First-principles data

optB88-vdW run on ScPd (Pm-3m), Au substituting for Pd, 1 in 16 (remark: doubtful: it includes the strain energy of another functional's geometry) finished: substitution energy E_sub = 0.16 eV